Simulation summary

Calculations on wurtzite GaN (+3% (11-20) biaxial strain, out-of-plane dimension fixed) with Tersoff (force field) yield a min. optical phonon freq. at Γ (imag. as negative) of 155.3 cm-1. With MACE-MPA-0 (machine-learned potential), we obtain for Co1 Hf1 Si4 [Amm2] a min. optical phonon freq. at Γ (imag. as negative) of -104.5 cm-1. With DFT (PBEsol), we obtain for α-MoSi2 [I4/mmm] a min. optical phonon freq. at Γ (imag. as negative) of 278.0 cm-1. With DFT (PBEsol), we obtain for Al1 As2 In2 Sb1 [P3m1] (at 3 GPa) a min. optical phonon freq. at Γ (imag. as negative) of 29.36 cm-1. With DFT (PBE), we obtain for AlAg [R-3m] a min. optical phonon freq. at Γ (imag. as negative) of 122.3 cm-1. Calculations on WS3 [Pm-3m] with DFT (PBEsol) (remark: doubtful) yield a min. optical phonon freq. at Γ (imag. as negative) of 59.99 cm-1. Calculations on SnGe2S3 [Immm] with DFT (PBE) yield a min. optical phonon freq. at Γ (imag. as negative) of -121.6 cm-1. With PET-OMat-S (machine-learned potential), we obtain for Ni1 Re2 Sn1 [Ama2] a min. optical phonon freq. at Γ (imag. as negative) of 46.70 cm-1.